Q: What does transition-state theory on r2SCAN+rVV10 give for the reaction SiH3(NSi2H6) → SiH2(NSi2H6)* + H* at a full inhibitor layer of (dimethylamino)trimethylsilane (bound by SiMe3(NMe2) → SiC5H14N* + ½ H2; 2.0 per nm²) on bare W(110) (1.48 nm² cell, gas at 10 Pa) (remark: not checked against measurements; assumes that the H is carried off; the inhibitors move aside, over an unknown barrier; with estimated vibrations)?
A: The log10 of the net rate per site in s⁻¹ at 150 °C, ignoring competing reactions is 4.4, the log10 of the net rate per site in s⁻¹ at 250 °C, ignoring competing reactions is 4.3 and the log10 of the net rate per site in s⁻¹ at 350 °C, ignoring competing reactions is 4.3.